{"compound": "Ni4YCe", "space_group": "F-43m, no. 216", "system": "non-spin-polarized", "method": "r2SCAN", "density ρ [g cm⁻³]": 8.50, "crystal binding energy relative to isolated atoms [eV/atom]": 4.77, "DOS(EF) [per eV per atom]": 1.03}
{"compound": "cubic Heusler InPt2Lu", "method": "PBE", "density ρ [g cm⁻³]": 14.78, "decomposition energy ΔEd (compound minus competing phases) [meV per atom]": 26, "crystal binding energy relative to isolated atoms [eV/atom]": 5.29, "DOS(EF) [per eV per atom]": 0.43}